Computed values

| formula | space group | case | functional | remark | result |
|---|---|---|---|---|---|
| MgCd₂STe₂ | I4̄m2, #119 | neutral missing Cd atom, 30 atoms per supercell, pure elements as reference | r2SCAN | doubtful: it includes the strain energy of another functional's geometry | energy of formation 3.2 eV |
| In3Ga2P2As3 | R3m | (11-20) surface, 4.1 Å film | HSE06 | - | IP 5.7 eV |
| eta carbide (Fe₂C) | - | (001) slab, 7.0 Å slab | PBEsol | - | mean nearest-neighbour (NN) spacing 1.869 Å; slab thickness d between the centres of the outermost atoms 5.733 Å; shortest interatomic distance 1.829 Å |
| TaSiC₂ | R3m, #160 | (112̄0) slab, 6.4 Å slab | PBE | - | mean nearest-neighbour (NN) spacing 1.894 Å; slab thickness d between the centres of the outermost atoms 4.884 Å; shortest interatomic distance 1.800 Å |